Formula & Space group & Case & Method & Remark & Result & measured \\
\hline
cubic perovskite FeSrO$_{3}$ & #221 & +1.5% strain applied along the [001] axis & LDA+U & - & density of states within about 0.2 eV of the Fermi level 0.262 states/eV per atom; spin polarisation near the Fermi level 12.51 %; largest spin moment on one atom 3.811 μB; energy relative to the unstrained cell 1.584 meV/atom; uniaxial stress, positive in tension 3.368 GPa & unstrained FeSrO3 (cubic perovskite, Pm-3m): ordered moment = 2.7 μB (for Fe, 77 K, stoichiometric, helical order) \\
cubic Cs$_{2}$LiAlCl$_{6}$ (cesium lithium aluminum chloride) & #225 & - & r2SCAN+D4 & - & lowest optical phonon at the zone centre (negative if imaginary) 63.17 cm⁻¹; mean electronic relative permittivity 2.895; long-wavelength refractive index (mean over directions) 1.702; birefringence (extraordinary less ordinary index) 0.000 & - \\
cubic TiPtSi (titanium platinum silicide) & #216 & - & RPA@r2SCAN & - & formation energy -0.92 eV/atom & - \\
Pb2SnCl6 & R-3m & - & r2SCAN+rVV10 & - & electron effective mass 0.64 m_e & - \\
monoclinic Cs$_{2}$BaSn$_{2}$Te$_{4}$ (cesium barium tin telluride) & #12 & - & MACE-MPA-0 (machine-learned potential) & - & shear modulus (Hill average) 6.61 GPa; Young's modulus (Hill average) 16.86 GPa; Poisson's ratio (Hill average) 0.276; longitudinal speed of sound in a polycrystal 2.112 km/s; transverse speed of sound in a polycrystal 1.175 km/s; elastic Debye temperature 110.0 K & - \\
cubic Li$_{2}$IrSb (lithium iridium antimonide) & #216 & - & SCAN & - & volume 14.6 Å³/atom & - \\
trigonal ScIn$_{2}$N$_{3}$ (scandium indium nitride) & #164 & under biaxial strain of -1% in the (0001) plane & r2SCAN & - & lowest optical phonon at the zone centre (negative if imaginary) 111.8 cm⁻¹; mean lattice thermal conductivity at 300 K 14.11 W/(m K); lattice thermal conductivity across the c axis at 300 K 14.81 W/(m K); lattice thermal conductivity along the c axis at 300 K 12.71 W/(m K); mean lattice thermal conductivity at 300 K with a single isotope of each element 14.13 W/(m K) & - \\
LiCd2InSe2S2 & Fmm2 & - & PBEsol & - & formation energy -0.75 eV/atom & - \\
monoclinic ordered BaIn$_{0.5}$Al$_{1.5}$ & #8 & - & PBEsol & - & bulk modulus 39 GPa & - \\
tetragonal AgCu$_{5}$ intermetallic & #123 & P = 10 GPa & BEEF-vdW & - & lowest optical phonon at the zone centre (negative if imaginary) 87.09 cm⁻¹ & - \\
Mg3AuCu2 & P-3m1 & - & PBEsol & - & lowest optical phonon at the zone centre (negative if imaginary) 76.31 cm⁻¹; resistivity from phonons at 300 K (in the basal plane) 5.663 μΩ cm; resistivity from phonons at 300 K (along c) 5.660 μΩ cm; electron-phonon coupling constant λ 0.314; electrons' mean free path at 300 K 17.55 nm & - \\
tetragonal Ga$_{4}$PAs$_{2}$Sb & #121 & - & PBEsol & without LO-TO splitting & highest zone-center phonon 348 cm-1 & - \\
orthorhombic Sn$_{2}$Ge$_{2}$SSe$_{2}$Te & #25 & - & PBEsol & without LO-TO splitting & highest zone-center phonon 200 cm-1 & - \\
hexagonal Ga$_{3}$BN$_{4}$ & #186 & - & HSE06+BSE & - & refractive index at 589 nm with excitons 2.372 & - \\
tetragonal Ir$_{5}$Cd intermetallic & #123 & - & r2SCAN & - & density of states within about 0.2 eV of the Fermi level 0.893 states/eV per atom & - \\
orthorhombic NiAgAl intermetallic & #63 & - & PBEsol & - & volume 13.8 Å³/atom & - \\